Calculated properties

According to r²SCAN, Pd-site Ru in InPd (Pm-3m, #221) (1/16 substitution) has a substitutional energy of 1.07 eV.
According to HSE, Mo-site Cd in beta-molybdenum digermanide (I4/mmm, #139) (1/9 substitution) has a substitutional energy of 3.86 eV.
At the PET-OMat-S+D3(BJ) (machine-learned potential) level, Se-site Bi (site 2 of 3) in hafnium triselenide (HfSe3) (P21/m, #11) (1/24 substitution) shows a substitutional energy of 0.88 eV.
At the SCAN+rVV10 level, Cd-site Mg (site 2 of 2) in Hg2Cd3Se5 (Cm, #8) (1/9 substitution) (remark: doubtful: it includes the strain energy of another functional's geometry) shows a substitutional energy of -1.48 eV.
At the r²SCAN level, Sb-site Mg in AgBaSbSe3 (P21/m, #11) (1/4 substitution) shows a substitutional energy of -2.04 eV.
At the GGA-PBEsol level, B-site Ga in manganese diboride (MnB2) (P6/mmm, #191) (1/16 substitution) shows a substitutional energy of 3.36 eV.
According to r²SCAN, Lu-site Rh in lutetium tantalate (LuTaO4) (P2/c, #13) (1/4 substitution) has a substitutional energy of 8.65 eV.
According to DFT-LDA, In-site Sn (site 1 of 5) in AlIn5N4As2 (P3m1, #156) (1/15 substitution) (remark: doubtful: it includes the strain energy of another functional's geometry) has a substitutional energy of 0.43 eV.
According to HSE, Au substituting for Zn in TiCu4ZnAl2 (P4/mmm) (1 in 4) has a substitutional energy of 0.12 eV.
At the MACE-MPA-0 (machine-learned potential) level, Zn-site Ir in zinc blende ZnS (1/16 substitution) shows a substitutional energy of 3.50 eV.
At the r²SCAN+rVV10 level, Si substituting for Ga (site 1 of 2) in AgAuGa2Se4 (I-4) (1 in 10) shows a substitutional energy of 1.77 eV.
According to GGA-PBEsol, Se substituting for S (next to 4 Zn) in MgZn5S3Te3 (P3m1) (1 in 9) has a substitutional energy of 0.07 eV.
According to GGA-PBEsol, Sn-site Cd in Sn3Zr5 (P63/mcm, #193) (1/12 substitution) has a substitutional energy of 1.64 eV.
At the GGA-PBEsol level, O-site Cl (next to 1 Ca and 2 Sn) in SnCaK2O4 (P2/m, #10) (1/16 substitution) shows a substitutional energy of 2.54 eV.
At the GAM level, Al-site Be (next to 2 N) in Al2Ga3N2As3 (Cm, #8) (1/8 substitution) (remark: doubtful: it includes the strain energy of another functional's geometry) shows a substitutional energy of 0.82 eV.
At the HSE level, Si-site Zn in HP3-silicon disulfide (1/8 substitution) shows a substitutional energy of 3.36 eV.
At the SevenNet-0 (machine-learned potential) level, Se-site Sb (next to 3 Hf) in TiHf3Se6Te2 (P2/m, #10) (1/24 substitution) (remark: doubtful: it includes the strain energy of another functional's geometry) shows a substitutional energy of 1.88 eV.
According to rVV10, Br substituting for Se in Y5NiSe4 (I4/m) (1 in 12) (remark: doubtful: it includes the strain energy of another functional's geometry) has a substitutional energy of 0.83 eV.
According to GGA-PBEsol, Se-site As (site 2 of 5) in ZnCd5Se5Te (P1, #1) (1/10 substitution) has a substitutional energy of 1.90 eV.
At the DFT-LDA level, Al substituting for Ge in Sc2GeTe4 (C2/m) (1 in 5) shows a substitutional energy of -0.46 eV.
According to GGA-PBEsol, N-site Ge in 2H-aluminum nitride (1/24 substitution) has a substitutional energy of 8.19 eV.
According to HSE, Ta-site Hf (site 3 of 3) in VTiTa3C5 (R3m, #160) (1/12 substitution) (remark: doubtful: the cells may differ in a second way, such as a distortion that only some of them made, so their differences needn't come from the stated change) has a substitutional energy of -0.68 eV.
At the r²SCAN+rVV10 level, Bi-site Au in Bi2SrO6 (P-31m, #162) (1/6 substitution) shows a substitutional energy of 3.34 eV.
According to WC, O-site N (3-fold site) in BiNa2SbO4 (C2, #5) (1/16 substitution) (remark: doubtful: it includes the strain energy of another functional's geometry) has a substitutional energy of 4.17 eV.